Simulation summary

r²SCAN run on oxygen vacancy with incorporated nitrogen near the interface between amorphous HfO2 and the amorphous InGa3Zn2O8 beneath it, 0.1 Å into the amorphous HfO2 from interface 2 (remark: one site in one model; the defect moves or rebonds away from this site; a lower structure may be missing; includes a wider rearrangement of the stack; its depth differs with its charge; not checked against measurements) finished: N binding energy with E_F at the valence band edge of a-InGa3Zn2O8 (free-atom reference, positive = bound) = 3.94 eV, E_bind of N (isolated-atom reference, positive = stable against loss of the atom), E_F at mid-gap of amorphous InGa3Zn2O8 = 2.23 eV
HSE run on an O vacancy with added N near the interface of amorphous SiO2 on amorphous InGaZnO4, 1.3 Å into the amorphous InGaZnO4 from interface 1 (remark: one site in one model; a lower structure may be missing; includes a wider rearrangement of the stack; not checked against measurements) finished: dissociation energy for release of a free N atom, defect charge q = +2 in both initial and final states = 1.58 eV
HSE run on oxygen vacancy with incorporated nitrogen near the interface between amorphous Al2O3 and the amorphous InGaZnO4 beneath it, 0.7 Å into the amorphous InGaZnO4 from interface 2 (remark: one site in one model; a lower structure may be missing; includes a wider rearrangement of the stack; an unsure charge correction; not checked against measurements) finished: dissociation energy for release of a free N atom, defect charge q = +2 in both initial and final states = 1.74 eV, N binding energy with E_F at the valence band edge of a-InGaZnO4 (free-atom reference, positive = bound) = 3.36 eV
HISS run on oxygen vacancy with incorporated nitrogen near the interface between amorphous Al2O3 and the amorphous InGa3Zn2O8 beneath it, 0.7 Å into the amorphous Al2O3 from interface 1 (remark: one site in one model; a lower structure may be missing; not checked against measurements) finished: binding energy of N relative to a free N atom (positive if bound), Fermi level at the CBM of amorphous InGa3Zn2O8 = 5.58 eV
HSE run on oxygen vacancy with incorporated nitrogen near the interface between amorphous Al2O3 and the amorphous InGaZn4O7 beneath it, 0.2 Å into the amorphous InGaZn4O7 from interface 2 (remark: one site in one model; a lower structure may be missing; not checked against measurements) finished: dissociation energy for release of a free N atom, defect charge q = +2 in both initial and final states = 2.78 eV